DFT results

compound	system	theory	atomic spin population (Voronoi partitioning) [electrons]	s-orbital spin population in the atom's PAW sphere [electrons]	p-projected spin magnetization within the atom's PAW sphere [electrons]	atomic d spin population ρd (PAW sphere) [electrons]
4H-SiC	missing Si atom, 4H polytype, charge -1, spin 3/2, on the hexagonal site of Si, about C3v symmetry, nucleus: Si with 4 C at 1.83 to 1.91 Å, 1.83 Å from the atom with the most spin, mean of 9 alike	HSE06 hybrid DFT	0.009	-0.003	-0.006	0.009